DFT results

[r²SCAN] MgRh4Zn3 (space group #166), neutral point defect Rh(Mg), cell size N_atoms = 32: density of states N(E) averaged over approximately EF ± 0.4 eV = 0.743 states/eV per atom
[r²SCAN+SOC] Sc4SbTe4 (space group C2/m): density of states N(E) averaged over approximately EF ± 0.4 eV = 0.359 states/eV per atom
[HSE06] Zr5Te6 (space group #164), point defect Sb(Zr) (site 1 of 4), 1 out of 15: substitution energy = 3.32 eV
[r²SCAN] BeHg3Te4 (space group #215), neutral point defect Vac(Be), vs. pure elements, 32 atoms/cell (remark: doubtful): ΔEf = 1.47 eV